Computed values

crystal; space group; case; functional; remark; formation energy from the elements [eV per atom]; experiment
InB5P6; Amm2; -; optB88-vdW; -; 0.25; -
Ti2SSe3; -; sheet; PBE; -; -1.17; -
Li2AgSn; Fm-3m; -; rVV10; -; -0.31; -
MgScB4; Pmmm; -; PBEsol; -; -0.52; -
ordered CdS0.6Te0.4; I-4m2; -; PBEsol+D3(BJ); -; -0.47; -
Chevrel-phase NdMo6S8; -; -; PET-OMat-S (machine-learned potential); -; -0.94; -
half-Heusler LaPtBi; F-43m; -; RPBE; -; -1.04; -
InLiSe; P4/mmm; -; PET-OMAD-S (machine-learned potential); -; -0.48; -
KBa2Nb3O9; P-3m1; -; MS2; doubtful: it includes the strain energy of another functional's geometry; -2.96; -
ordered Ge0.25Si0.75O2; P312; ordering with P312 symmetry, 50% of pairs unlike; r2SCAN; -; -2.68; -
WTiO4; Pnc2; -; PBEsol; -; -2.46; -
CaPbO3; I4/mcm; -; PBEsol; -; -1.73; -
ordered W0.75Mo0.25Te2; P-6m2; -; rVV10; -; -0.02; -
Ag3Cu2NiAl2; Amm2; -; PBEsol; -; -0.10; -
KVSe2; C2/c; -; PBEsol; -; -0.87; -
CoNiCu; Imm2; -; WC; doubtful: it includes the strain energy of another functional's geometry; 0.09; -
La3Al; Pm-3m; -; r2SCAN; -; -0.22; -
Cd3SeTe2; Imm2; -; PET-MAD-S 1.6 (machine-learned potential); -; -0.64; -
pyrochlore Y2Mn2O7; -; ferromagnetic order; PBE; doubtful: it includes the strain energy of another functional's geometry; -2.65; -
InGa2PAs2; Imm2; -; r2SCAN; -; -0.44; -
Co2PtSi6; P-3m1; -; PBEsol; -; -0.54; -
4H-SnSe2; P63mc; -; SevenNet-l3i5 (machine-learned potential); doubtful: it includes the strain energy of another functional's geometry; -0.31; SnSe2 (P-3m1): formation enthalpy -0.432 eV/atom (298 K)
CuBiS2; Amm2; -; PBE+D3; -; -0.20; CuBiS2 (Pnma): formation enthalpy -138.2 kJ/mol (298 K, EMF)
3R-MoSSe; R3m; -; r²SCAN+D3(BJ); -; -0.90; -
MnCo3; Cmmm; -; r2SCAN; doubtful: it includes the strain energy of another functional's geometry; -0.02; -
PbSiCSn; P3m1; -; rev-vdW-DF2; -; 0.37; -
Sr4Mn3F14; P-62m; -; PBE+U; -; -3.66; -
HfSiGe2O8; P-1; -; MACE-MPA-0 (machine-learned potential); -; -2.44; -
InAlSe3; Cm; -; revPBE+D3(BJ); doubtful: it includes the strain energy of another functional's geometry; -0.59; -
CdSiPCl; P3m1; -; rev-vdW-DF2; -; 0.01; -
Cr2PI; Pmn2_1; -; SCAN; doubtful: it includes the strain energy of another functional's geometry; -0.29; -
BeCl2; Fm-3m; -; rev-vdW-DF2; -; -0.55; BeCl2 (α): formation enthalpy -490.4 kJ/mol (298 K)